Simulation summary

Within r2SCAN meta-GGA, La2W2C3 in No. 12 is found to have a magnetic moment of 0.00 μB/atom.